Relaxed structures from a DFT study of these cases:
- P on Si's site with added H near the interface of HfSiO4 on Si(001)
- P on Si's site near the interface of HfSiO4 on Si(001)

They can include metastable forms and reference structures, such as a clean host or a free molecule. Learned potentials proposed many of the starting structures, and made any amorphous part.

A periodic cell (H5Hf19O88PSi122, charge +1, net moment 1 μB), relaxed in r2SCAN:
235
Lattice="10.8885 0 0 0 10.8885 0 -1.2979 0.0441 32.6726" pbc="T T T"
O 9.253 1.423 0.144
O 1.211 3.929 0.063
O 3.604 6.81 0.079
Si 0.261 5.219 0.449
Si 4.837 5.766 0.435
Si 5.642 10.234 0.441
Si 8.112 2.497 0.629
Si 7.446 8.638 0.618
Si 10.359 0.343 0.689
Si 2.286 2.876 0.744
Si 2.561 7.921 0.723
Si 9.339 4.177 1.728
Si 6.489 1.228 1.757
Si 6.462 6.866 1.794
Si 3.859 9.523 1.85
Si 3.852 4.143 1.899
Si 9.199 9.561 1.877
Si 1.049 1.409 2.047
Si 1.113 6.719 2.055
Si 5.196 2.67 3.138
Si 7.897 5.479 3.084
Si 10.568 8.164 3.215
Si 2.484 10.88 3.219
Si 7.864 0.018 3.272
Si 10.586 2.844 3.29
Si 5.134 8.143 3.281
Si 2.511 5.42 3.381
Si 6.57 4.063 4.482
Si 3.812 1.381 4.575
Si 9.232 1.416 4.596
Si 9.2 6.809 4.559
Si 1.103 9.514 4.551
Si 6.511 9.528 4.618
Si 1.086 4.098 4.688
Si 3.829 6.816 4.695
Si 10.643 0.026 5.889
Si 5.218 5.394 5.919
Si 5.153 0.02 5.956
Si 2.448 2.703 5.985
Si 7.88 2.757 5.952
Si 10.579 5.485 5.963
Si 2.428 8.187 5.986
Si 7.875 8.161 5.957
Si 9.295 9.543 7.246
Si 1.073 1.351 7.336
Si 6.515 1.388 7.307
Si 3.824 4.083 7.307
Si 9.239 4.105 7.331
Si 1.056 6.831 7.328
Si 6.535 6.763 7.306
Si 3.792 9.562 7.335
Si 7.949 0.024 8.583
Si 2.434 5.454 8.645
Si 5.135 8.115 8.629
Si -0.293 2.734 8.686
Si 5.176 2.746 8.69
Si 7.887 5.451 8.712
Si -0.289 8.198 8.68
Si 2.425 10.893 8.714
Si 6.773 9.303 9.793
Si 9.208 1.373 10.04
Si 3.743 1.453 10.028
Si 1.076 4.12 10.032
Si 3.76 6.812 10.042
Si 9.255 6.825 10.047
Si 6.506 4.11 10.079
Si 1.062 9.535 10.071
H 5.913 10.314 10.723
Si -0.319 0.018 11.384
Si 7.834 2.715 11.423
Si 2.446 2.807 11.402
Si -0.271 5.48 11.377
Si 5.112 5.48 11.42
Si 2.405 8.15 11.433
Si 7.923 8.156 11.441
Si 4.916 0.294 11.645
Si 1.086 1.386 12.656
Si 9.217 4.131 12.683
Si 3.806 4.13 12.838
Si 1.036 6.813 12.828
Si 6.481 6.836 12.774
Si 3.745 9.545 12.796
Si 9.221 9.579 12.799
Si 6.47 1.455 12.923
Si -0.256 2.772 13.944
Si 2.391 0.05 14.077
Si 7.82 5.414 14.083
P 5.154 8.258 14.13
Si 2.446 5.496 14.19
Si -0.351 8.188 14.172
Si 7.819 10.878 14.188
Si 5.122 2.805 14.304
Si 9.268 1.472 15.307
Si 1.037 4.062 15.435
Si 9.068 6.841 15.45
Si 1.076 9.579 15.449
Si 3.631 1.419 15.533
Si 3.845 6.92 15.52
Si 6.569 4.111 15.64
Si 6.487 9.504 15.662
Si -0.202 0.218 16.637
Si -0.516 5.322 16.603
Si 5.593 5.934 16.724
Si 8.332 2.987 16.83
Si 2.698 8.567 16.832
Si 4.855 10.82 16.823
Si 1.97 2.462 16.912
Si 7.31 7.562 16.904
O 9.349 4.216 17.262
O 0.847 1.298 17.363
O 3.824 9.662 17.498
O 0.31 6.204 17.679
H 9.898 10.383 17.662
O 5.368 0.801 18.113
O 8.193 2.048 18.12
H 5.121 5.637 18.099
O 2.082 8.182 18.286
O 2.348 2.986 18.389
O 7.609 7.589 18.508
Hf 0.579 7.173 19.335
O 3.151 0.647 19.615
Si 4.784 1.001 19.612
O 9.908 8.572 19.782
O -0.315 0.458 19.853
Hf 8.833 1.725 19.985
Hf 1.513 2.107 20.025
O 9.801 5.893 20.01
Hf 3.202 9.429 19.964
O 4.153 7.736 20.093
O 5.09 2.454 20.221
O -0.118 3.271 20.164
O 7.495 0.394 20.314
O 4.336 5.05 20.253
O 1.944 6.254 20.338
O 1.265 9.216 20.342
Hf 8.232 7.301 20.386
O 8.317 3.643 20.455
Si -0.235 9.848 20.524
O 5.193 10.542 20.488
Si 9.705 4.398 20.732
Si 3.518 6.372 20.746
Si 4.253 3.625 21.018
O 2.71 3.179 21.112
O 7.599 8.999 21.292
Si 6.616 10.368 21.465
O 7.043 6.233 21.661
O 1.392 0.952 21.904
O 9.332 1.66 22.115
O 3.162 9.765 22.073
O -0.62 9.907 22.087
O 9.952 4.74 22.304
O 3.628 6.573 22.324
O 9.295 7.368 22.348
O 4.918 3.879 22.505
O 5.731 9.248 22.62
Si 2.669 0.305 22.743
O 6.913 0.578 22.671
O 3.845 1.355 22.924
Si 8.024 1.673 23.141
Si 9.663 6.046 23.231
Hf 7.35 8.009 23.218
Hf -0.18 0.393 23.342
Hf 6.558 5.038 23.348
O 7.355 3.121 23.384
Hf 4.14 8.183 23.356
O 5.741 6.968 23.921
O 2.09 7.995 24.035
O 8.25 5.921 24.063
O 1.855 10.91 24.127
Hf 4.575 2.686 24.214
O 0.047 6.195 24.187
O 8.913 0.998 24.366
O 7.839 9.155 24.672
Si 1.35 6.818 24.892
O 5.682 1.309 25.025
O -0.23 10.018 24.97
O 5.624 4.385 25.171
O 2.446 5.659 25.215
O 3.983 9.215 25.178
O 3.011 3.109 25.337
Hf 1.754 9.428 25.75
Hf 8.868 10.323 25.82
Si 2.528 4.387 26.216
O 0.973 7.674 26.215
Si 5.916 1.101 26.59
Si 4.542 9.27 26.704
O 7.452 0.684 26.928
O 1.068 4.276 26.938
O -1.048 1.172 26.959
O 5.666 8.165 27.075
O 5.069 10.733 27.092
Hf 5.715 4.426 27.225
O 1.202 10.613 27.244
O 5.627 2.498 27.31
O 8.982 9.165 27.416
O 3.59 4.609 27.452
O 3.169 9.098 27.53
O 7.631 4.718 27.743
Si 0.213 0.774 27.834
O 1.142 2.013 28.399
O 5.191 6.143 28.65
Si 5.807 7.649 28.634
Hf 8.411 1.1 28.691
Hf 0.605 4.092 28.785
O 9.574 3.207 28.893
Si 8.476 8.889 28.918
Si 8.653 4.602 28.993
O 7.39 7.675 29.015
O 3.552 0.844 29.064
O -0.915 5.612 29.063
O -0.587 0.309 29.2
O 5.258 3.81 29.548
O 7.844 10.267 29.475
Si 2.324 1.694 29.579
O 1.627 5.714 29.644
O 4.91 8.567 29.596
Hf 3.684 5.044 29.703
Hf 3.352 9.777 29.668
O 7.177 2.075 29.797
O -1.08 8.51 29.831
O 2.416 3.306 29.899
O 1.62 8.767 29.929
O 7.73 4.554 30.337
Si 6.554 3.404 30.435
Hf 0.185 7.015 30.394
O 1.591 0.661 30.606
Hf 0.205 10.097 30.743
O 3.989 5.381 31.594
O 3.855 10.256 31.568
O -0.941 6.096 31.723
H 6.577 8.27 31.926
O 6.118 3.195 31.971
O 0.413 8.421 32.065
O -1.027 10.789 32.055
H 1.693 2.208 32.332

A periodic cell (H5Hf19O88PSi122, charge +2), relaxed in r2SCAN:
235
Lattice="10.8885 0 0 0 10.8885 0 -1.2979 0.0441 32.6726" pbc="T T T"
O 9.246 1.428 0.142
O 1.207 3.932 0.062
O 3.602 6.814 0.079
Si 0.258 5.223 0.442
Si 4.835 5.771 0.429
Si 5.636 10.244 0.444
Si 8.106 2.503 0.623
Si 7.44 8.647 0.611
Si 10.353 0.348 0.682
Si 2.285 2.879 0.734
Si 2.558 7.925 0.72
Si 9.335 4.182 1.72
Si 6.486 1.237 1.757
Si 6.459 6.873 1.785
Si 3.85 4.146 1.89
Si 3.852 9.526 1.85
Si 9.195 9.566 1.869
Si 1.046 1.412 2.037
Si 1.11 6.722 2.051
Si 5.195 2.682 3.135
Si 7.894 5.487 3.072
Si 10.563 8.169 3.205
Si 2.474 10.883 3.215
Si 7.862 0.022 3.265
Si 10.584 2.846 3.277
Si 5.133 8.146 3.274
Si 2.511 5.421 3.37
Si 6.568 4.082 4.478
Si 9.195 6.814 4.548
Si 1.088 9.52 4.547
Si 3.81 1.383 4.56
Si 9.229 1.421 4.585
Si 6.509 9.531 4.608
Si 1.084 4.099 4.672
Si 3.827 6.818 4.684
Si 5.151 0.024 5.94
Si 10.623 0.027 5.892
Si 7.881 2.766 5.933
Si 5.222 5.416 5.925
Si 10.576 5.486 5.942
Si 7.871 8.164 5.949
Si 2.446 2.704 5.965
Si 2.424 8.189 5.965
Si 1.073 1.352 7.315
Si 6.521 1.393 7.282
Si 3.827 4.081 7.286
Si 9.241 4.11 7.313
Si 1.052 6.831 7.303
Si 6.533 6.79 7.322
Si 9.269 9.546 7.257
Si 3.791 9.554 7.311
Si 7.906 0.021 8.598
Si 2.435 5.451 8.612
Si -0.286 2.734 8.662
Si 5.175 2.738 8.664
Si 7.89 5.45 8.697
Si -0.291 8.193 8.66
Si 5.151 8.172 8.654
Si 2.435 10.895 8.683
Si 3.813 1.376 10.013
Si 9.213 1.372 10.006
Si 1.104 4.1 10
Si 3.772 6.804 10.003
Si 9.249 6.831 10.032
Si 1.066 9.539 10.036
Si 6.576 9.529 9.966
Si 6.514 4.093 10.055
Si 5.261 0.042 11.317
Si 7.846 2.699 11.406
Si 2.504 2.777 11.363
Si -0.263 5.465 11.353
Si 5.118 5.465 11.389
Si 2.369 8.105 11.399
Si 7.889 8.192 11.399
Si -0.331 10.884 11.354
Si 4.031 9.34 12.51
Si 1.06 1.414 12.584
Si 9.232 4.113 12.661
Si 6.52 6.791 12.735
Si 6.484 1.36 12.842
Si 3.82 4.117 12.812
Si 1.034 6.776 12.827
Si 9.226 9.554 12.778
H 3.466 10.397 13.546
Si -0.252 2.762 13.947
Si 7.845 5.388 14.072
Si -0.358 8.159 14.147
P 5.207 8.184 14.125
Si 2.213 0.244 14.219
Si 5.141 2.76 14.228
Si 2.456 5.464 14.18
Si 7.843 10.857 14.174
Si 9.28 1.445 15.302
Si 1.03 4.061 15.437
Si 9.063 6.832 15.449
Si 1.082 9.522 15.434
Si 3.848 6.88 15.514
Si 3.655 1.485 15.575
Si 6.585 4.062 15.598
Si 6.505 9.498 15.652
Si -0.18 0.199 16.628
Si -0.524 5.318 16.608
Si 5.6 5.88 16.702
Si 8.341 2.957 16.827
Si 2.715 8.541 16.832
Si 4.862 10.81 16.815
Si 1.958 2.491 16.944
Si 7.301 7.538 16.907
O 9.34 4.202 17.246
O 0.872 1.278 17.327
O 3.836 9.644 17.44
O 0.307 6.192 17.675
H 9.953 10.332 17.653
O 5.37 0.78 18.11
O 8.208 2.017 18.111
H 5.121 5.572 18.072
O 2.057 8.178 18.258
O 2.319 2.998 18.42
O 7.6 7.569 18.502
Hf 0.579 7.17 19.337
O 3.15 0.641 19.604
Si 4.784 0.997 19.612
O 9.906 8.569 19.776
O -0.313 0.45 19.851
Hf 8.833 1.712 19.999
O 9.802 5.887 20.005
O 4.146 7.737 20.049
Hf 3.209 9.442 20.049
Hf 1.515 2.111 20.079
O 5.086 2.454 20.208
O -0.115 3.266 20.177
O 4.344 5.049 20.246
O 7.482 0.392 20.315
O 1.951 6.25 20.326
O 1.263 9.203 20.346
O 8.318 3.635 20.44
Hf 8.23 7.293 20.398
Si -0.237 9.84 20.528
O 5.184 10.544 20.502
Si 9.701 4.394 20.733
Si 3.527 6.376 20.729
Si 4.268 3.629 21.023
O 2.723 3.187 21.136
O 7.599 8.996 21.294
Si 6.615 10.363 21.477
O 7.047 6.228 21.662
O 1.399 0.947 21.92
O 9.33 1.65 22.113
O 3.161 9.768 22.106
O -0.617 9.903 22.089
O 9.941 4.736 22.304
O 3.642 6.598 22.302
O 9.301 7.365 22.339
O 4.936 3.88 22.506
O 5.729 9.239 22.623
O 6.914 0.574 22.678
Si 2.673 0.315 22.778
O 3.853 1.359 22.93
Si 8.029 1.666 23.148
Si 9.671 6.047 23.23
Hf 7.359 8.004 23.226
Hf -0.182 0.379 23.362
O 7.371 3.119 23.388
Hf 6.571 5.028 23.364
Hf 4.158 8.168 23.39
O 5.75 6.961 23.935
O 2.104 7.993 24.045
O 8.259 5.934 24.065
Hf 4.58 2.692 24.229
O 0.061 6.195 24.174
O 1.853 10.92 24.153
O 8.92 0.993 24.369
O 7.839 9.161 24.668
Si 1.358 6.814 24.895
O 5.682 1.308 25.028
O -0.232 10.003 24.975
O 5.63 4.384 25.17
O 2.454 5.654 25.209
O 3.988 9.225 25.191
O 3.011 3.105 25.344
Hf 1.76 9.419 25.771
Hf 8.868 10.317 25.834
Si 2.528 4.386 26.219
O 0.976 7.662 26.22
Si 5.917 1.103 26.595
Si 4.546 9.277 26.717
O 7.452 0.682 26.929
O 1.066 4.281 26.935
O -1.049 1.166 26.957
O 5.671 8.175 27.085
O 5.065 10.742 27.105
Hf 5.717 4.432 27.237
O 5.633 2.504 27.308
O 1.193 10.602 27.257
O 8.975 9.152 27.419
O 3.589 4.611 27.453
O 3.168 9.099 27.536
O 7.631 4.727 27.747
Si 0.21 0.775 27.838
O 1.142 2.015 28.394
Si 5.805 7.655 28.644
Hf 8.407 1.106 28.695
O 5.185 6.151 28.652
Hf 0.603 4.095 28.783
O 9.571 3.211 28.891
Si 8.471 8.889 28.925
Si 8.653 4.607 28.996
O 7.386 7.675 29.031
O 3.552 0.847 29.064
O -0.915 5.616 29.065
O -0.592 0.318 29.205
O 5.26 3.818 29.54
O 7.842 10.271 29.474
Si 2.323 1.697 29.576
O 1.626 5.717 29.642
O 4.906 8.573 29.603
Hf 3.678 5.048 29.7
Hf 3.348 9.784 29.674
O 7.172 2.077 29.801
O -1.081 8.515 29.832
O 2.414 3.309 29.897
O 1.618 8.767 29.933
O 7.731 4.557 30.34
Si 6.551 3.409 30.434
Hf 0.185 7.019 30.39
O 1.591 0.661 30.601
Hf 0.202 10.1 30.741
O 3.989 5.383 31.592
O 3.849 10.266 31.575
O -0.943 6.103 31.722
H 6.568 8.283 31.918
O 6.109 3.202 31.969
O 0.408 8.427 32.067
O -1.032 10.793 32.051
H 1.693 2.211 32.323

A periodic cell (H5Hf19O88PSi122, charge +1, net moment 1 μB), relaxed in r2SCAN:
235
Lattice="10.8885 0 0 0 10.8885 0 -1.2979 0.0441 32.6726" pbc="T T T"
O 9.236 1.443 0.139
O 1.194 3.949 0.063
O 3.583 6.826 0.069
Si 0.244 5.24 0.446
Si 4.819 5.786 0.429
Si 5.622 10.26 0.441
Si 8.095 2.517 0.624
Si 7.426 8.665 0.616
Si 10.343 0.363 0.68
Si 2.271 2.897 0.74
Si 2.543 7.939 0.719
Si 9.319 4.199 1.722
Si 6.472 1.255 1.758
Si 6.441 6.891 1.787
Si 3.836 9.544 1.845
Si 3.835 4.165 1.896
Si 9.181 9.585 1.873
Si 1.032 1.428 2.039
Si 1.094 6.741 2.054
Si 5.18 2.701 3.142
Si 7.877 5.505 3.077
Si 2.459 0.009 3.218
Si 10.547 8.188 3.213
Si 7.846 0.041 3.27
Si 10.568 2.863 3.281
Si 5.113 8.167 3.275
Si 2.495 5.443 3.377
Si 6.551 4.106 4.487
Si 3.796 1.398 4.564
Si 9.213 1.441 4.592
Si 9.176 6.833 4.555
Si 1.071 9.539 4.556
Si 6.488 9.551 4.613
Si 1.068 4.116 4.677
Si 3.808 6.844 4.69
Si 10.606 0.047 5.902
Si 7.863 2.788 5.944
Si 5.205 5.447 5.935
Si 5.134 0.044 5.955
Si 2.431 2.718 5.969
Si 10.559 5.505 5.95
Si 2.405 8.212 5.981
Si 7.846 8.183 5.957
Si 1.063 1.367 7.327
Si 6.51 1.413 7.295
Si 3.813 4.098 7.28
Si 9.226 4.129 7.324
Si 1.035 6.846 7.314
Si 6.512 6.818 7.344
Si 3.776 9.574 7.331
Si 9.245 9.564 7.259
Si 7.884 0.031 8.617
Si 2.429 5.465 8.615
Si 2.418 0.026 8.71
Si -0.299 2.752 8.673
Si 5.164 2.773 8.668
Si 7.873 5.473 8.715
Si -0.323 8.209 8.662
Si 5.13 8.2 8.693
Si 3.795 1.431 10.02
Si 9.2 1.389 10.013
Si 1.084 4.127 10.005
Si 3.732 6.822 10.018
Si 1.025 9.55 10.043
Si 6.534 9.588 10.006
Si 6.498 4.12 10.076
Si 9.22 6.862 10.054
Si -0.338 0.026 11.369
Si 5.204 0.115 11.351
Si 7.845 2.719 11.415
Si 2.467 2.801 11.375
Si -0.279 5.486 11.363
Si 5.106 5.5 11.416
Si 2.329 8.137 11.394
Si 7.851 8.225 11.427
H 4.996 8.332 11.723
Si 4.049 9.317 12.518
Si 1.148 1.332 12.615
Si 9.257 4.101 12.668
Si 6.491 1.378 12.845
Si 3.828 4.114 12.818
Si 1.038 6.789 12.822
Si 6.485 6.838 12.78
Si 9.236 9.554 12.79
Si -0.199 2.721 13.93
Si 2.53 10.853 13.932
Si 7.859 5.391 14.065
Si 5.154 2.75 14.242
Si 2.478 5.482 14.185
Si -0.329 8.165 14.166
P 5.208 8.206 14.237
Si 7.84 10.852 14.185
Si 9.315 1.422 15.286
Si 1.19 9.552 15.342
Si 1.075 4.031 15.413
Si 9.106 6.808 15.45
Si 3.67 1.351 15.457
Si 6.612 4.051 15.59
Si 3.878 6.862 15.575
Si 6.535 9.475 15.705
Si -0.11 0.161 16.566
Si -0.48 5.282 16.602
Si 5.641 5.847 16.734
Si 8.371 2.939 16.805
Si 2.728 8.543 16.828
Si 4.886 10.797 16.826
Si 2.017 2.42 16.88
Si 7.342 7.509 16.913
O 9.377 4.176 17.244
O 0.902 1.25 17.316
O 3.846 9.645 17.5
H 10.049 10.261 17.589
O 0.349 6.15 17.684
O 5.366 0.808 18.108
O 8.22 2.006 18.098
H 5.215 5.519 18.116
O 2.059 8.204 18.269
O 2.382 2.942 18.36
O 7.629 7.537 18.517
Hf 0.588 7.156 19.325
O 3.161 0.635 19.619
Si 4.793 0.993 19.612
O -0.303 0.439 19.83
O 9.918 8.555 19.774
Hf 8.849 1.704 19.97
Hf 1.531 2.098 20.014
O 9.818 5.878 20.009
Hf 3.204 9.421 19.955
O 4.163 7.728 20.055
O 5.102 2.444 20.225
O -0.098 3.26 20.155
O 4.354 5.044 20.249
O 7.511 0.376 20.305
O 1.963 6.246 20.321
O 8.334 3.626 20.432
Hf 8.248 7.282 20.395
O 1.274 9.197 20.353
Si -0.226 9.834 20.513
O 5.206 10.532 20.48
Si 9.718 4.38 20.724
Si 3.537 6.371 20.727
Si 4.266 3.62 21.015
O 2.721 3.178 21.097
O 7.607 8.985 21.289
Si 6.627 10.358 21.458
O 7.051 6.219 21.666
O 1.398 0.944 21.888
O 9.341 1.653 22.102
O 3.176 9.76 22.067
O -0.62 9.902 22.073
O 9.952 4.724 22.3
O 3.645 6.587 22.303
O 9.304 7.355 22.349
O 4.92 3.877 22.506
O 5.741 9.242 22.617
Si 2.675 0.299 22.732
O 6.92 0.575 22.659
O 3.844 1.356 22.918
Si 8.032 1.669 23.126
Si 9.67 6.03 23.229
Hf 7.357 8.001 23.218
Hf -0.177 0.386 23.329
O 7.367 3.118 23.371
Hf 6.564 5.029 23.352
Hf 4.149 8.183 23.356
O 5.747 6.964 23.924
O 2.096 7.992 24.027
O 8.259 5.91 24.066
O 1.856 10.905 24.113
Hf 4.565 2.686 24.214
O 0.059 6.18 24.179
O 8.919 0.996 24.353
O 7.843 9.154 24.666
Si 1.355 6.816 24.885
O 5.675 1.31 25.019
O -0.23 10.015 24.96
O 5.622 4.379 25.169
O 2.455 5.662 25.21
O 3.981 9.222 25.176
O 3.001 3.109 25.338
Hf 1.753 9.429 25.742
Hf 8.87 10.326 25.812
Si 2.524 4.391 26.213
O 0.972 7.673 26.205
Si 5.913 1.103 26.584
Si 4.537 9.277 26.703
O 7.451 0.687 26.917
O -1.051 1.18 26.948
O 1.062 4.289 26.932
O 5.662 8.173 27.073
O 5.064 10.739 27.093
Hf 5.71 4.429 27.226
O 1.201 10.627 27.227
O 5.628 2.501 27.306
O 3.585 4.612 27.45
O 8.979 9.168 27.408
O 3.162 9.104 27.527
O 7.626 4.727 27.739
Si 0.211 0.784 27.822
O 1.136 2.024 28.392
O 5.183 6.153 28.647
Si 5.801 7.658 28.632
Hf 8.407 1.111 28.682
Hf 0.599 4.104 28.78
O 9.568 3.217 28.886
Si 8.471 8.897 28.91
Si 8.648 4.611 28.989
O 7.384 7.684 29.012
O 3.54 0.853 29.06
O -0.921 5.622 29.06
O -0.591 0.316 29.187
O 5.253 3.82 29.538
O 7.84 10.277 29.464
Si 2.314 1.705 29.576
O 1.621 5.727 29.638
O 4.905 8.577 29.593
Hf 3.676 5.055 29.699
Hf 3.346 9.787 29.666
O 7.172 2.083 29.79
O -1.085 8.521 29.824
O 2.409 3.318 29.894
O 1.613 8.781 29.928
O 7.725 4.562 30.333
Si 6.547 3.412 30.428
Hf 0.179 7.028 30.393
O 1.578 0.679 30.606
Hf 0.194 10.113 30.74
O 3.976 5.396 31.59
O 3.843 10.274 31.565
O -0.953 6.115 31.719
H 6.553 8.301 31.921
O 6.103 3.207 31.961
O -1.047 10.807 32.043
O 0.396 8.44 32.06
H 1.679 2.233 32.326

A periodic cell (H5Hf19O88PSi122, charge +2), relaxed in r2SCAN:
235
Lattice="10.8885 0 0 0 10.8885 0 -1.2979 0.0441 32.6726" pbc="T T T"
O 9.213 1.432 0.128
O 1.174 3.944 0.051
O 3.56 6.814 0.06
Si 0.229 5.233 0.456
Si 4.8 5.783 0.454
Si 5.621 10.258 0.486
Si 8.076 2.506 0.624
Si 7.409 8.649 0.63
Si 10.323 0.358 0.681
Si 2.247 2.889 0.737
Si 2.538 7.931 0.743
Si 9.299 4.188 1.72
Si 6.462 1.25 1.775
Si 6.423 6.881 1.804
Si 3.814 4.149 1.896
Si 3.826 9.533 1.868
Si 9.171 9.571 1.871
Si 1.012 1.419 2.038
Si 1.081 6.728 2.064
Si 5.157 2.687 3.145
Si 7.857 5.487 3.081
Si 10.529 8.172 3.213
Si 2.434 10.887 3.222
Si 7.836 0.023 3.273
Si 10.547 2.849 3.28
Si 5.099 8.151 3.294
Si 2.478 5.423 3.381
Si 6.53 4.085 4.486
Si 3.774 1.384 4.566
Si 9.196 1.423 4.592
Si 9.16 6.816 4.553
Si 1.048 9.523 4.555
Si 6.478 9.537 4.619
Si 1.048 4.099 4.676
Si 3.79 6.82 4.695
Si 5.112 0.025 5.948
Si 10.581 0.025 5.902
Si 7.84 2.763 5.936
Si 5.183 5.417 5.932
Si 10.539 5.485 5.945
Si 2.408 2.702 5.969
Si 2.383 8.191 5.97
Si 7.835 8.163 5.957
Si 1.038 1.346 7.318
Si 6.482 1.393 7.289
Si 3.786 4.081 7.288
Si 9.2 4.106 7.311
Si 1.012 6.832 7.304
Si 6.494 6.79 7.326
Si 9.224 9.546 7.27
Si 3.751 9.553 7.316
Si 7.849 0.012 8.615
Si 2.398 5.455 8.61
Si -0.329 2.726 8.655
Si 5.132 2.736 8.665
Si 7.85 5.444 8.694
Si -0.33 8.19 8.661
Si 5.109 8.167 8.656
Si 2.392 10.889 8.69
Si 3.774 1.374 10.012
Si 9.177 1.362 10.004
Si 1.056 4.101 9.981
Si 3.73 6.803 10.005
Si 9.204 6.827 10.025
Si 1.034 9.516 10.043
Si 6.498 9.536 9.985
Si 6.477 4.088 10.055
Si 2.437 2.768 11.336
Si -0.305 5.46 11.339
Si -0.36 10.876 11.347
Si 7.811 2.69 11.4
Si 5.079 5.461 11.384
Si 2.381 8.127 11.41
Si 7.832 8.186 11.379
Si 5.158 10.901 11.35
Si 1.058 1.369 12.583
Si 9.201 4.104 12.653
Si 6.456 6.816 12.732
Si 3.796 9.535 12.682
Si 6.438 1.342 12.809
Si 3.771 4.095 12.779
Si 1.01 6.774 12.787
Si 9.177 9.531 12.753
Si -0.282 2.718 13.914
Si 2.41 0.044 13.956
Si 2.417 5.447 14.148
Si 7.805 5.392 14.056
Si -0.39 8.14 14.111
P 5.135 8.23 14.096
Si 7.784 10.824 14.149
Si 5.091 2.729 14.189
Si 9.233 1.395 15.264
Si 1.058 9.582 15.274
Si 1.025 3.996 15.398
Si 9.07 6.797 15.446
Si 3.628 1.377 15.469
Si 6.536 4.022 15.545
Si 3.817 6.89 15.457
Si 6.46 9.464 15.655
Si -0.193 0.159 16.558
Si -0.571 5.19 16.556
Si 5.592 5.868 16.631
Si 2.601 8.566 16.675
Si 8.259 2.875 16.778
Si 4.79 10.766 16.802
Si 1.974 2.396 16.868
Si 7.311 7.518 16.9
O 9.252 4.12 17.184
O 0.838 1.247 17.28
O 3.72 9.615 17.387
H 9.965 10.29 17.606
O 0.234 5.895 17.756
H 5.103 5.522 17.995
O 1.813 8.028 17.968
O 5.269 0.742 18.13
O 8.162 1.984 18.116
O 2.38 2.854 18.373
H 4.314 7.477 18.394
O 7.617 7.569 18.518
Hf 0.596 7.088 19.197
O 4.221 7.631 19.343
Si 4.777 0.998 19.643
O -0.194 0.469 19.849
O 3.173 0.574 19.805
O 10.043 8.561 19.77
Hf 8.904 1.716 19.945
O 9.8 5.881 20.049
Hf 1.545 2.115 20.054
O -0.09 3.278 20.183
O 2.048 6.2 20.177
O 7.585 0.379 20.321
O 5.099 2.456 20.255
O 1.455 9.264 20.285
O 4.479 5.12 20.38
Si 3.605 6.456 20.407
Hf 8.308 7.32 20.381
Hf 3.389 9.429 20.411
O 8.341 3.602 20.469
Si -0.078 9.843 20.487
O 5.276 10.555 20.543
Si 9.711 4.386 20.758
O 2.743 3.27 21.085
Si 4.3 3.641 21.085
O 7.663 9.015 21.328
Si 6.723 10.411 21.495
O 3.738 7.567 21.593
O 7.117 6.25 21.656
O 1.413 1.084 22.011
O 9.391 1.648 22.111
O -0.442 9.897 22.055
O 9.935 4.746 22.335
O 3.228 9.98 22.324
O 9.348 7.404 22.359
O 4.953 3.943 22.567
O 6.958 0.648 22.67
O 5.811 9.327 22.675
Si 2.68 0.534 22.909
O 3.862 1.57 22.986
Si 8.098 1.701 23.142
Si 9.707 6.081 23.24
Hf 7.408 8.008 23.214
Hf -0.154 0.395 23.355
O 7.444 3.154 23.405
Hf 6.648 5.026 23.352
Hf 4.24 8.32 23.468
O 5.677 6.952 23.806
O 2.234 7.938 24.005
O 8.286 6.001 24.085
O 0.116 6.224 24.158
O 1.858 0.184 24.263
O 8.955 1.01 24.371
Hf 4.655 2.773 24.359
O 7.875 9.156 24.668
Si 1.42 6.825 24.884
O 5.688 1.268 25.035
O -0.206 9.998 24.968
O 5.705 4.464 25.186
O 2.482 5.64 25.204
O 4.019 9.356 25.22
O 3.05 3.12 25.429
Hf 1.779 9.479 25.8
Hf 8.899 10.335 25.838
O 1.032 7.697 26.185
Si 2.542 4.412 26.267
Si 5.941 1.121 26.609
Si 4.56 9.332 26.765
O 7.483 0.725 26.927
O -1.024 1.181 26.96
O 1.077 4.324 26.969
O 5.664 8.193 27.081
O 5.613 2.553 27.24
O 5.114 10.771 27.186
Hf 5.737 4.486 27.293
O 1.194 10.615 27.282
O 8.999 9.175 27.42
O 3.605 4.678 27.483
O 3.165 9.138 27.537
O 7.65 4.746 27.779
Si 0.225 0.804 27.86
O 1.162 2.042 28.404
Hf 8.427 1.128 28.707
O 5.203 6.192 28.686
Si 5.819 7.694 28.654
Hf 0.613 4.12 28.821
O 9.584 3.219 28.918
Si 8.497 8.911 28.93
Si 8.669 4.616 29.035
O 7.403 7.704 29.018
O 3.57 0.883 29.082
O -0.904 5.625 29.093
O -0.577 0.343 29.22
O 5.274 3.852 29.515
O 7.859 10.291 29.47
Si 2.337 1.725 29.596
O 4.926 8.633 29.592
Hf 3.679 5.085 29.735
O 1.635 5.743 29.666
Hf 3.358 9.828 29.729
O 7.152 2.098 29.761
O -1.06 8.534 29.836
O 2.425 3.338 29.915
O 1.638 8.795 29.965
Si 6.544 3.417 30.436
O 7.735 4.555 30.368
Hf 0.196 7.043 30.442
O 1.606 0.679 30.608
Hf 0.208 10.122 30.77
O 3.987 5.399 31.615
O 3.85 10.291 31.603
O -0.959 6.125 31.735
H 6.515 8.291 31.926
O 6.076 3.186 31.953
O -1.056 10.819 32.04
O 0.389 8.454 32.087
H 1.652 2.227 32.32
